First-principles data

- gas-phase dissociation LaCl2(NHMe)⁺ → LaCl(NHMe)⁺ + Cl: ωB97M-V//ωB97X-D3(BJ) (remark: not checked against measurements) dissociation energy at 0 K 2.69 eV
- the gas-phase dissociation CF3OCF=CF2⁺ → CF2CFO⁺ + CF3, parent molecule: perfluoro(methyl vinyl ether): ωB97M-V//ωB97X-D3(BJ) (remark: not checked against measurements) dissociation energy at 0 K 2.52 eV
- gas-phase dissociation HNO3⁻ (much stretched) → NO3⁻ + H, parent molecule: nitric acid: ωB97M-V//ωB97X-D3(BJ) (remark: not checked against measurements) dissociation energy at 0 K 1.19 eV
- gas-phase dissociation IrCp(C2H4)⁺ → IrCp + C2H4⁺: ωB97M-V//ωB97X-D3(BJ) (remark: not checked against measurements; unsure, as CCSD(T) disagrees) dissociation energy at 0 K 6.27 eV
- O loss from FCO⁺ to give CF⁺ in the gas phase: ωB97M-V//ωB97X-D3(BJ) (remark: not checked against measurements) dissociation energy at 0 K 6.64 eV
- gas-phase dissociation AuMe(PMe3)⁺ → AuMe⁺ + PMe3: ωB97M-V//ωB97X-D3(BJ) (remark: not checked against measurements) dissociation energy at 0 K 3.47 eV
- breakup of the free negative ion IrH2Cl⁻ into IrHCl⁻ and H fragments: ωB97M-V//ωB97X-D3(BJ) (remark: not checked against measurements; includes a large, rough spin-orbit shift) dissociation energy at 0 K 2.87 eV
- gas-phase dissociation Si(nBu)F3⁺ → Si(nBu)F2 + F⁺: ωB97M-V//ωB97X-D3(BJ) (remark: not checked against measurements) dissociation energy at 0 K 14.24 eV
- the gas-phase dissociation AlH2(NHMe)⁺ → AlH(NHMe) + H⁺: ωB97M-V//ωB97X-D3(BJ) (remark: not checked against measurements) dissociation energy at 0 K 8.53 eV
- gas-phase reaction Co(CO)(NO)(N2)⁻ → Co(CO)(N2)⁻ + NO: ωB97M-V//ωB97X-D3(BJ) (remark: not checked against measurements; the double hybrid and the other functionals disagree; spin-contaminated) dissociation energy at 0 K 2.18 eV
- gas-phase dissociation RhCp(CO)(PMe3)⁻ → Rh(CO)(PMe3) + Cp⁻: ωB97M-V//ωB97X-D3(BJ) (remark: not checked against measurements; the ion is at best metastable; a dipole-bound anion wouldn't show in this basis) dissociation energy at 0 K 1.66 eV
- the gas-phase dissociation GaClBr2⁻ → GaClBr + Br⁻: ωB97M-V//ωB97X-D3(BJ) (remark: not checked against measurements) dissociation energy at 0 K 2.20 eV
- separation of Rh(PF3)⁺ into Rh⁺ and PF3 fragments in vacuum: ωB97M-V//ωB97X-D3(BJ) (remark: not checked against measurements; an atom's spin-orbit lowering may be too small) dissociation energy at 0 K 1.62 eV
- gas-phase unimolecular decomposition of the TaCl4(NC4H8) cation to TaCl3(NC4H8) + Cl⁺, ligand: pyrrolidino: ωB97M-V//ωB97X-D3(BJ) (remark: not checked against measurements) dissociation energy at 0 K 8.48 eV
- gas-phase dissociation Zn(tBu)⁺ → Zn⁺ + tBu: ωB97M-V//ωB97X-D3(BJ) (remark: not checked against measurements) dissociation energy at 0 K 3.04 eV
- the gas-phase dissociation RhMe(CO)⁺ → RhMe⁺ + CO: ωB97M-V//ωB97X-D3(BJ) (remark: not checked against measurements; unsure, as CCSD(T) disagrees) dissociation energy at 0 K 1.85 eV
- gas-phase dissociation AsCl2(NHMe)⁺ → AsCl(NHMe)⁺ + Cl: ωB97M-V//ωB97X-D3(BJ) (remark: not checked against measurements; the ion is at best metastable) dissociation energy at 0 K 1.43 eV
- gas-phase reaction SnCl3(OH)⁻ → SnCl3⁻ + OH: ωB97M-V//ωB97X-D3(BJ) (remark: not checked against measurements) dissociation energy at 0 K 1.76 eV
- breakup of the loosely bound anionic complex CF3OCF3⁻ into free F⁻ and neutral CF3OCF2 in vacuum, parent molecule: bis(trifluoromethyl) ether: ωB97M-V//ωB97X-D3(BJ) (remark: not checked against measurements) dissociation energy at 0 K 2.27 eV
- the gas-phase dissociation GeFI2⁺ → GeFI + I⁺: ωB97M-V//ωB97X-D3(BJ) (remark: not checked against measurements) dissociation energy at 0 K 2.93 eV
- H loss from GaH(NH3)⁺ to give Ga(NH3)⁺ in the gas phase: ωB97M-V//ωB97X-D3(BJ) (remark: not checked against measurements) dissociation energy at 0 K 0.75 eV
- the gas-phase dissociation MoS⁺ → Mo⁺ + S: ωB97M-V//ωB97X-D3(BJ) (remark: not checked against measurements) dissociation energy at 0 K 3.22 eV
- gas-phase dissociation Zn(NEtMe)2⁺ → Zn(NEtMe)⁺ + NEtMe: ωB97M-V//ωB97X-D3(BJ) (remark: not checked against measurements) dissociation energy at 0 K 3.04 eV
- the gas-phase dissociation GaMe2(NiPr2)⁻ → GaMe(NiPr2) + CH3⁻: ωB97M-V//ωB97X-D3(BJ) (remark: not checked against measurements; the ion is at best metastable) dissociation energy at 0 K 3.01 eV
- the gas-phase dissociation As(SiH3)⁻ → As⁻ + SiH3: ωB97M-V//ωB97X-D3(BJ) (remark: not checked against measurements) dissociation energy at 0 K 3.25 eV
- loss of a neutral C atom from gaseous CCl⁺ to give Cl⁺: ωB97M-V//ωB97X-D3(BJ) (remark: not checked against measurements) dissociation energy at 0 K 8.38 eV
- gas-phase dissociation ZrCp(NH2)2⁺ → Zr(NH2)2 + Cp⁺: ωB97M-V//ωB97X-D3(BJ) (remark: not checked against measurements; a ground state's spin is unsure; spin-contaminated) dissociation energy at 0 K 7.32 eV
- gas-phase dissociation SiI(OMe)⁻ → SiI + OCH3⁻: ωB97M-V//ωB97X-D3(BJ) (remark: not checked against measurements) dissociation energy at 0 K 3.97 eV
- gas-phase dissociation Te(iPr)Cl⁻ → TeCl⁻ + iPr: ωB97M-V//ωB97X-D3(BJ) (remark: not checked against measurements) dissociation energy at 0 K 1.28 eV
- the gas-phase dissociation Ir(hfac)(cod)⁺ → Ir(cod) + hfac⁺ (rearranged), cod: 1,5-cyclooctadiene, hfac: hexafluoroacetylacetonato: ωB97M-V//ωB97X-D3(BJ) (remark: not checked against measurements) dissociation energy at 0 K 8.07 eV
- gas-phase dissociation GeMe3(tBu)⁺ → GeMe3 + tBu⁺: ωB97M-V//ωB97X-D3(BJ) (remark: not checked against measurements) dissociation energy at 0 K 1.72 eV
- Br⁻ formation from gas-phase SiF3Br⁻ by neutral loss of SiF3: ωB97M-V//ωB97X-D3(BJ) (remark: not checked against measurements) dissociation energy at 0 K 1.39 eV